Calculated properties

Formula  Symmetry  System  Theory  Remark  Result
decomposition of *CCC to *C2 and *C over PtSi(011) with Si termination (axis convention b < a < c)  -  -  RPBE//rev-vdW-DF2  not checked against measurements; the surface itself rearranges  reaction energy (each species adsorbed separately) 1.64 eV
gas-phase reaction P(tBu)3 → PH(tBu)2 + Me2C=CH2  -  -  PBE0-D3(BJ)  not checked against measurements  activation enthalpy at 298 K (one step) 261.6 kJ/mol; activation entropy at 298 K and 1 bar (one step) 19 J/(mol K)
Ti(0001) + 0.8 Cl nm⁻² (terrace)  -  etch step *Ti + *Cl → TiCl(g) (the Ti is an adatom, and takes Cl from the terrace), in-plane supercell area: 1.19 nm2  r2SCAN+rVV10  not checked against measurements; r2SCAN+rVV10's magnetism here may be an artefact; the open-shell product is less sure; the saddle may be that of another motion  overall barrier (largest rise from any state to a later one, desorption included) 4.54 eV
amorphous InGaZnO4  -  O atom (bonded to 3 In and 1 Zn; 2.73 Å from the defect) at an O vacancy (charge +2; the missing O was bonded to 2 In and 2 Zn; nearest metals Zn at 2.2 Å, In at 2.4 Å, In at 2.4 Å, Ga at 3.0 Å and Zn at 3.5 Å)  r²SCAN  such values missed their lab check; a learned potential made the glass; includes a lasting rearrangement of the glass  quadrupole coupling C_Q of ¹⁷O 4.78 MHz; field-gradient asymmetry η 0.27
cubic calcium fluoride (CaF$_{2}$)  No. 225  $\mathrm{As_{Ca}}$  r²SCAN  this charge state isn't settled  distance from the As atom to its nearest neighbour, F (charge +3) 1.73 Å; displacement of the As atom from the lattice site (charge +3) 0.49 Å; distance from the As atom to its nearest neighbour, F (charge 0) 2.12 Å; displacement of the As atom from the lattice site (charge 0) 0.01 Å; distance from the As atom to its nearest neighbour, F (charge -1) 2.11 Å; displacement of the As atom from the lattice site (charge -1) 1.10 Å
wurtzite GaN with Ca on 25% of the cation sites and Zr on 25% of the cation sites  -  stress-free, one quasi-random Ga24Ca12Zr12N48 cell, single domain  LDA  not checked against measurements  piezoelectric constant e33 2.63 C/m²; piezoelectric constant e31 -0.53 C/m²; piezoelectric constant e15 -0.28 C/m²; piezoelectric constant e31,f of a clamped film -2.77 C/m²
Si$_{0.5}$Ge$_{0.5}$(100)-(2×1) at 1 ML H coverage (one H on each dimer atom)  -  band of the Si-H stretch of SiH bonded to Ge and two Si (mixed with the Si-H stretch of SiH bonded to two Ge and Si; one mode per cell), slab model with a cell area of 1.2 nm²  r2SCAN+rVV10  one random arrangement of the alloy  mean length of the stretching bonds 1.492 Å; Cartesian force constant between the bond's two atoms (along the bond) 16.1 eV/Å²; share of the named motion in the band 60 %
bare Ru(0001)  -  reaction [C4H7O]* + Hf(OtBu)4 → OtBu* + [C4H7O]Hf(OtBu)3* (Hf(OtBu)4 = tetrakis(tert-butoxo)hafnium) at a full inhibitor layer of butanal (bound by butanal → C4H7O* + ½ H2; 3.8 per nm²), 1.57 nm² cell, gas at 10 Pa  transition-state theory on rev-vdW-DF2//r2SCAN+rVV10  not checked against measurements; from a constrained structure, not a true saddle; the final products' energy is unknown; with estimated vibrations  log10 of the net rate per site in s⁻¹, ignoring competing reactions (150 °C) -40.9; log10 of the net rate per site in s⁻¹, ignoring competing reactions (250 °C) -34.1; log10 of the net rate per site in s⁻¹, ignoring competing reactions (350 °C) -29.5